Simulation summary

Compound  Symmetry  Case  Theory  Remark  Electron effective mass m* [m₀]  experiment
C18H12IN3O3  P-1  -  vdW-DF2  doubtful  8.71  -
OCl2  I41/amd  at 0.5 GPa  GLLB-SC  -  1.32  -
Sn2HfS4Se2  C2/m, no. 12  -  r2SCAN+D3(BJ)  -  0.91  -
LiVPb2O6  R3, no. 146  -  r2SCAN  -  0.54  -
GaIn3P2Sb2  Amm2, no. 38  -  HISS  -  0.07  -
Ba3RhC3N3  P63/m  at 4 GPa  PBEsol  -  0.71  -
SeS  C2, no. 5  -  LDA  doubtful  0.55  -
VS2H  R3m, no. 160  uniaxial [1-100] strain of +2%  r2SCAN-L  doubtful  1.12  -
GaSiSbN4  R3, no. 146  -  HSE06  -  0.35  -
Lu2Si2O7  C2/m, no. 12  under 4.5 GPa pressure  TM  -  0.47  -
fluorite CaF2  -  biaxially strained by +1.5% in the (110) plane  LDA  -  0.54  -
Al7PAs2Sb4  R3m, no. 160  under 4 GPa pressure  HSE06  -  0.34  -
SnO2  Fd-3m, no. 227  +4.5% shear deformation between [110] and [001]  PBEsol  -  0.32  unstrained SnO2 (P42/mnm): electron mass 0.3 m_e (density-of-states)
WO3  P-421m, no. 113  -  LAK  doubtful  0.39  WO3 (P21/c): electron mass 0.9 m_e (298 K, approximate value)
KSbSeTe  R3m, no. 160  -  HSE06  -  0.17  -
Zn3SSeTe  Imm2, no. 44  -  BLYP+D3(BJ)  -  0.11  -